1. LaF3(0001), ligand transfer F* + NbCl5 → Cl* + NbFCl4, which hands Cl to a top La atom (originally bonded to 9 F), 1.33 nm² surface cell: HSE06-D3(BJ)//r2SCAN+rVV10 (remark: not checked against measurements) binding energy of the reactant on the surface before reaction (negative if bound) -1.90 eV, overall reaction energy, separated reactants to separated products -0.44 eV, energy change from the separated reactants to the products as adsorbed, desorption not included -1.18 eV, desorption energy (E_des) of the gas-phase product 0.74 eV
2. amorphous AlF3, ligand transfer F* + Zn(C2H5)2 → C2H5* + ZnF(C2H5), which hands C2H5 to a top Al atom (originally bonded to 5 F), 1.39 nm² cell: rev-vdW-DF2//r2SCAN+rVV10 (remark: not checked against measurements; one site of one small amorphous model) binding energy of the reactant on the surface before reaction (negative if bound) -0.72 eV, overall reaction energy, separated reactants to separated products 0.61 eV, energy change from the separated reactants to the products as adsorbed, desorption not included 0.10 eV, desorption energy (E_des) of the gas-phase product 0.51 eV
3. fluorinated anatase TiO2(001), with 4.7 terminal F per nm², etch step HCl(g) → Cl (on 1 Ti) + H (on 1 O), with the surface's Ti-F formed (HCl splitting its H-Cl bond, starting over Ti and O), 1.28 nm² cell: rev-vdW-DF2//r2SCAN+rVV10 (remark: not checked against measurements) binding energy of the reactant on the surface before reaction (negative if bound) -0.17 eV, ΔE_rxn (separated reactants → product) -0.43 eV
4. α-cristobalite SiO2(101) with a single-silanol density of 4.9 nm⁻², reaction O-H* + Ta(NtBu)(NMe2)3 → O-Ta(NtBu)(NMe2)2* + HNMe2 (first ligand exchange), 1.63 nm² supercell: HSE06-D3(BJ)//r2SCAN+rVV10 (remark: not checked against measurements) reactant E_ad (negative for exothermic adsorption) -1.23 eV, overall reaction energy ΔE (isolated reactants → isolated products) -1.55 eV, E(separated products) − E(separated reactants) at the best site found -1.80 eV, net energy change for adsorption plus surface reaction, starting from separated reactants and excluding product desorption -2.41 eV, desorption energy E_des of the gaseous product 0.86 eV
5. β-Si3N4(0001) surface with 6.0 NH2/nm² and 6.0 NH/nm², reaction N-H* + InCl3 → N-InCl2* + HCl (first ligand exchange), 1.50 nm² supercell: HSE06-D3(BJ)//r2SCAN+rVV10 (remark: not checked against measurements) reactant E_ad (negative for exothermic adsorption) -2.18 eV, overall reaction energy ΔE (isolated reactants → isolated products) -0.31 eV, E(separated products) − E(separated reactants) at the best site found -0.79 eV, net energy change for adsorption plus surface reaction, starting from separated reactants and excluding product desorption -1.37 eV, desorption energy E_des of the gaseous product 1.06 eV
6. surface-fluorinated β-Ga2O3(010), 11.6 F nm⁻², ligand transfer F* + SiH2Cl2 → Cl* + SiH2FCl, which hands Cl to a top Ga atom (originally bonded to 3 F and 2 O), 1.37 nm² surface cell: HSE06-D3(BJ)//r2SCAN+rVV10 (remark: not checked against measurements; the surface is metastable, as it has a lower form) binding energy of the reactant on the surface before reaction (negative if bound) -0.80 eV, energy change from the separated reactants to the products as adsorbed, desorption not included -0.94 eV
7. clean (001) surface of germanium with 2×1 periodicity, reaction Si2H6(g) → Si2H5* + H* (dissociative adsorption; Si2H5 goes to the Ge atom and H to the B atom) at the two atoms of one dimer (bare Ge and bare B), 2.56 nm² surface cell: r2SCAN+rVV10 (remark: not checked against measurements) pre-reaction adsorption energy, negative when bound -0.53 eV, reaction energy for the lowest-energy site found, from separated reactants to product -1.88 eV
8. HfF4(100), ligand transfer F* + AlCl(CH3)2 → Cl* + AlF(CH3)2, which hands Cl to a top Hf atom (originally bonded to 6 F; already with 1 Cl in place of as many F), 1.52 nm² surface cell: rev-vdW-DF2//r2SCAN+rVV10 (remark: not checked against measurements) binding energy of the reactant on the surface before reaction (negative if bound) -1.50 eV, overall reaction energy, separated reactants to separated products 0.37 eV, energy change from the separated reactants to the products as adsorbed, desorption not included -1.03 eV, desorption energy (E_des) of the gas-phase product 1.40 eV
9. Si(111), with one Cl on each top Si atom, etch step F(g) → F (on the site's own Si), with none of the surface's bonds parted (the first reaction of F• near the Si-Si back bond of (*Si)3SiCl), 1.15 nm² cell: rev-vdW-DF2//r2SCAN+rVV10 (remark: not checked against measurements; the gas has taken charge in one state, which semilocal DFT tends to put too low) binding energy of the reactant on the surface before reaction (negative if bound) -0.86 eV
10. ScF3(100) (5-fold-coordinated site), ligand transfer F* + TiCl4 → Cl* + TiFCl3, which hands Cl to a top Sc atom (originally bonded to 5 F), 1.62 nm² surface cell: RPBE//r2SCAN+rVV10 (remark: not checked against measurements) binding energy of the reactant on the surface before reaction (negative if bound) 0.05 eV, overall reaction energy, separated reactants to separated products 0.08 eV, energy change from the separated reactants to the products as adsorbed, desorption not included 0.29 eV, desorption energy (E_des) of the gas-phase product -0.21 eV
11. β-ZrF4(-111), ligand transfer F* + BBr3 → Br* + BFBr2, which hands Br to a top Zr atom (originally bonded to 6 F), 1.80 nm² cell: HSE06-D3(BJ)//r2SCAN+rVV10 (remark: not checked against measurements) binding energy of the reactant on the surface before reaction (negative if bound) -0.63 eV, overall reaction energy, separated reactants to separated products -0.44 eV, energy change from the separated reactants to the products as adsorbed, desorption not included -0.97 eV, desorption energy (E_des) of the gas-phase product 0.53 eV
12. bare monoclinic WO3(001), etch step CHF3(g) → CHF2 (on 1 O) + F (on 1 W) (CHF3 breaking its C-F bond), 1.08 nm² cell: HSE06-D3(BJ)//r2SCAN+rVV10 (remark: not checked against measurements) binding energy of the reactant on the surface before reaction (negative if bound) -0.38 eV, ΔE_rxn (separated reactants → product) -0.06 eV, net energy change ΔE from infinitely separated reactants to the lowest-energy product structure found for the same dissociation (whether or not bonded as in the equation) -0.16 eV
13. fluorinated α-Al2O3(0001) with 10.2 F/nm², ligand transfer F* + TiCl4 → Cl* + TiFCl3, which hands Cl to a top Al atom (originally bonded to 2 O and 2 F; already with 1 Cl in place of as many F), 1.37 nm² surface cell: r2SCAN+rVV10 (remark: not checked against measurements; the starting surface has a lower form) binding energy of the reactant on the surface before reaction (negative if bound) -0.85 eV, overall reaction energy, separated reactants to separated products 1.07 eV
14. clean InN(11-20), reaction N2H4(g) → N2H3* + H* (dissociative adsorption; N2H3 goes to the In atom and H to the N atom) at two bonded surface atoms (bare In and bare N), 1.40 nm² cell: r2SCAN+rVV10 (remark: not checked against measurements) pre-reaction adsorption energy, negative when bound -2.06 eV, reaction energy ΔE, separated reactants → product -1.33 eV, reaction energy for the lowest-energy site found, from separated reactants to product -2.19 eV
15. hydrogen-covered GaN(000-1), reaction GeH4(g) + H* → GeH3* + H2(g) (exchange with a surface group; the molecule's Ge atom gives one of its own H atoms to the leaving group, and takes the surface's) at a surface N atom, θ_H = 0.75 ML, cell area 1.05 nm²: r2SCAN+rVV10 (remark: not checked against measurements) pre-reaction adsorption energy, negative when bound -0.32 eV, reaction energy ΔE, separated reactants → separated products 0.06 eV, E_rxn with the gaseous product still adsorbed, relative to the separated reactants 0.04 eV, E_des of the gaseous product 0.02 eV
16. clean InAs(001)-β2(2×4), reaction Ga(C2H5)3(g) → Ga(C2H5)2* + C2H5* (dissociative adsorption) at the two atoms of one dimer (bare As and bare As), the dimer is a top one, 2.96 nm² cell: rev-vdW-DF2//r2SCAN+rVV10 (remark: not checked against measurements) pre-reaction adsorption energy, negative when bound -0.80 eV, reaction energy ΔE, separated reactants → product -1.42 eV